Simulation summary

When the (11-1) surface of Cu2Al2Te3S (C2) is calculated with DFT (r2SCAN), the specific surface energy is 0.41 J/m².
We ran r²SCAN+rVV10 on the (101) face of tetragonal AgHg2InTe4 (I-4, #82) and found that its specific surface energy is 0.39 J/m².
When the (21-30) face of hexagonal CsK2 (P63/mmc, #194) is calculated with r²SCAN+rVV10, the specific surface energy is 0.13 J/m².
When the (001) surface of AgSn2Sb3 (Cc) is calculated with DFT (r2SCAN), the specific surface energy is 0.43 J/m².
When the (110) face of monoclinic Rb3GdBr6 (C2, #5) is calculated with r²SCAN+rVV10, the specific surface energy is 0.18 J/m².
When the (10-11) face of rhombohedral Sr3Pt2 (R-3, #148) is calculated with r²SCAN+rVV10, the specific surface energy is 0.68 J/m².
When the (111) face of cubic ScCu4Ag (F-43m, #216) is calculated with DFT (r2SCAN), the specific surface energy is 1.59 J/m².
We ran DFT (r2SCAN) on the (310) surface of HfZr4C4 (I4/m) and found that its specific surface energy is 1.90 J/m².
When the (110) face of tetragonal Cu2BeSnSe4 (I-4, #82) is calculated with r²SCAN+rVV10 (remark: may be polar), the specific surface energy is 0.64 J/m².
We ran DFT (r2SCAN) on the (111) surface of LaNiGe2 (Cmcm) (no spin) and found that its specific surface energy is 1.16 J/m².
When the (001) face of orthorhombic La2SiO4Se (Pbcm, #57) is calculated with DFT (r2SCAN), the specific surface energy is 0.86 J/m².
When the (20-1) face of monoclinic CuGeSiP3 (Cm, #8) is calculated with DFT (r2SCAN), the specific surface energy is 0.83 J/m².
We ran r²SCAN+rVV10 on the (113) face of orthorhombic TiNbMo (Fmm2, #42) and found that its specific surface energy is 2.60 J/m².
We ran DFT (r2SCAN) on the (111) face of cementite-type Pd3P and found that its specific surface energy is 1.24 J/m².
We ran DFT (r2SCAN) on the (001) face of monoclinic Mn3Ge5Br16 (Cm, #8) and found that its specific surface energy is 0.08 J/m².
When the (10-1) face of monoclinic K7Al2Sb5 (P21/m, #11) is calculated with r²SCAN+rVV10, the specific surface energy is 0.39 J/m².
We ran DFT (r2SCAN) on the (211) face of cubic Mo3Ir (Pm-3n, #223) and found that its specific surface energy is 2.96 J/m².
We ran r²SCAN+rVV10 on the (110) face of cubic zirconium dodecaboride (ZrB12) (Fm-3m, #225) and found that its specific surface energy is 2.86 J/m².
When the (0001) face of rhombohedral Ca3Ag2Al7 (R-3m, #166) is calculated with DFT (r2SCAN), the specific surface energy is 1.00 J/m².
When the (401) face of cubic BaAuGa (P213, #198) is calculated with r²SCAN+rVV10, the specific surface energy is 0.94 J/m².
We ran DFT (r2SCAN) on the (10-13) surface of LaPd2In (P63/mmc) and found that its specific surface energy is 1.01 J/m².
We ran DFT (r2SCAN) on the (211) face of γ-Ag5Cd8 and found that its specific surface energy is 0.88 J/m².
We ran DFT (r2SCAN) on the (11-1) face of arsenopyrite-type FeAsSe (non-spin-polarized) and found that its specific surface energy is 1.22 J/m².
When the (100) face of triclinic HfGe15Te8Se8 (P1, #1) is calculated with DFT (r2SCAN), the specific surface energy is 0.22 J/m².
We ran DFT (r2SCAN) on the (001) surface of Ba8Sr8ZrTi15O48 (Imm2) and found that its specific surface energy is 1.06 J/m².
When the (01-12) face of rhombohedral Dy2AuZn16 (R3m, #160) is calculated with DFT (r2SCAN), the specific surface energy is 1.27 J/m².
When the (01-15) face of rhombohedral MgNi4O8 (R-3m, #166) is calculated with r²SCAN+U, the specific surface energy is 1.21 J/m².
We ran DFT (r2SCAN) on the (116) surface of chalcopyrite CdGeP2 (I-42d) and found that its specific surface energy is 0.78 J/m².
We ran DFT (r2SCAN) on the (110) face of orthorhombic zinc orthoarsenite (Zn3As2O6) (Pbam, #55) (remark: perhaps lowered by a distortion) and found that its specific surface energy is 0.58 J/m².
We ran DFT (r2SCAN) on the (311) surface of CaY2O4 (Fd-3m) and found that its specific surface energy is 1.37 J/m².
We ran DFT (r2SCAN) on the (101) face of triclinic sodium orthoplumbate (Na4PbO4) (P-1, #2) and found that its specific surface energy is 0.50 J/m².
When the (103) face of tetragonal PrNi2Bi2 (P4/nmm, #129) (non-spin-polarized) is calculated with DFT (r2SCAN), the specific surface energy is 0.76 J/m².